When Rh3TiLa2As4 in P-4m2, tetragonal is calculated with r2SCAN, the states at the Fermi level per eV per atom of its element (La 5d) is 0.23, the states at the Fermi level per eV per atom of its element (La 4f) is 0.043, the states at the Fermi level per eV per atom of its element (Ti 3d) is 0.61, the states at the Fermi level per eV per atom of its element (Rh 4d) is 0.32, the states at the Fermi level per eV per atom of its element (As 4s) is 0.030 and the states at the Fermi level per eV per atom of its element (As 4p) is 0.12. When PdZr4Ge in P4/mcc, tetragonal is calculated with r2SCAN, the states at the Fermi level per eV per atom of its element (Zr 4d) is 0.82, the states at the Fermi level per eV per atom of its element (Pd 4d) is 0.13, the states at the Fermi level per eV per atom of its element (Ge 4s) is 0.016 and the states at the Fermi level per eV per atom of its element (Ge 4p) is 0.13. We ran r2SCAN on Fe6Ta5Ti in Immm, orthorhombic and found that its states at the Fermi level per eV per atom of its element (Ti 3d) is 0.45, its states at the Fermi level per eV per atom of its element (Ta 5d) is 0.58 and its states at the Fermi level per eV per atom of its element (Fe 3d) is 0.45. We ran r2SCAN on IrMoZr2 in Fm-3m, cubic and found that its states at the Fermi level per eV per atom of its element (Zr 4d) is 0.38, its states at the Fermi level per eV per atom of its element (Mo 4d) is 1.61 and its states at the Fermi level per eV per atom of its element (Ir 5d) is 0.52. When In5MgSe8 in F-43m, cubic is calculated with r²SCAN+rVV10, the states at the Fermi level per eV per atom of its element (In 5s) is 0.22, the states at the Fermi level per eV per atom of its element (In 5p) is 0.076 and the states at the Fermi level per eV per atom of its element (Se 4p) is 0.12. When GaInZnPd in I4mm, tetragonal is calculated with r2SCAN, the states at the Fermi level per eV per atom of its element (Pd 4d) is 0.21, the states at the Fermi level per eV per atom of its element (Zn 3d) is 0.011, the states at the Fermi level per eV per atom of its element (In 5s) is 0.074, the states at the Fermi level per eV per atom of its element (In 5p) is 0.38, the states at the Fermi level per eV per atom of its element (Ga 4s) is 0.094 and the states at the Fermi level per eV per atom of its element (Ga 4p) is 0.45. We ran r2SCAN on Al2GaZnCu5 in Cmc2_1, orthorhombic and found that its states at the Fermi level per eV per atom of its element (Cu 3d) is 0.086, its states at the Fermi level per eV per atom of its element (Zn 3d) is 0.009, its states at the Fermi level per eV per atom of its element (Ga 4s) is 0.13, its states at the Fermi level per eV per atom of its element (Ga 4p) is 0.37 and its states at the Fermi level per eV per atom of its element (Al 3p) is 0.33. We ran r2SCAN on LaMgIn5 in P4/mmm and found that its states at the Fermi level per eV per atom of its element (La 5d) is 0.37, its states at the Fermi level per eV per atom of its element (La 4f) is 0.13, its states at the Fermi level per eV per atom of its element (In 5s) is 0.087 and its states at the Fermi level per eV per atom of its element (In 5p) is 0.29.